Calculated properties

DD-RSH-CAM gives carbon at an interstitial site in zinc-blende gallium arsenide (remark: a lower state may be missing; this method missed its lab check on levels) a zero phonon line (electron capture at charge +1) of 0.98 eV and a relaxation energy (electron capture at charge +1) of 0.74 eV. DD-RSH-CAM predicts that iron at the silicon position in tetragonal GeSi3 [P-4m2] (an ordered alloy, on the 2g site with 2 Si + 2 Ge neighbours at a mean 2.38 Å) (remark: this method missed its lab check on levels) has a zero phonon line (electron capture at charge 0) of 0.59 eV, a relaxation energy (electron capture at charge 0) of 0.11 eV, a mean phonon energy (electron capture at charge 0) of 38 meV, a lower bound on the Huang Rhys factor (electron capture at charge 0) of 2.8, a classical barrier to nonradiative capture (electron capture at charge 0) of 0.55 eV and an emission peak if radiative (electron capture at charge 0) of 0.49 eV. DFT-HSE06 gives In on Si's site in β-Si3N4 [P63/m] (remark: a lower state may be missing; not checked against measurements) a zero phonon line (electron capture at charge 0) of 5.13 eV, a relaxation energy (electron capture at charge 0) of 0.86 eV, a mean phonon energy (electron capture at charge 0) of 88 meV, a lower bound on the Huang Rhys factor (electron capture at charge 0) of 9.8, a classical barrier to nonradiative capture (electron capture at charge 0) of 5.27 eV and an emission peak if radiative (electron capture at charge 0) of 4.27 eV. r2SCAN with HSE06 band edges + a polaron self-interaction correction predicts that strontium at the magnesium position in cubic magnesium oxide (MgO) [Fm-3m] has a zero phonon line (electron capture at charge +1) of 5.97 eV, a relaxation energy (electron capture at charge +1) of 0.85 eV, a mean phonon energy (electron capture at charge +1) of 71 meV, a lower bound on the Huang Rhys factor (electron capture at charge +1) of 12.0, a classical barrier to nonradiative capture (electron capture at charge +1) of 7.77 eV and an emission width at 300 K (electron capture at charge +1) of 0.61 eV.